Calculated properties

Calculations on a tetragonal lanthanum cobalt arsenide LaCo2As2(001) slab [I4/mmm, #139] with learned potential, on a structure that it relaxed and DFT didn't yield a H adsorption energy from a machine-learned potential (structure relaxed with the same potential) of -0.33 eV, a N adsorption energy from a machine-learned potential (structure relaxed with the same potential) of -0.18 eV and an adsorption energy of H relative to that of N from a machine-learned potential (structures relaxed with the same potential) of -0.14 eV.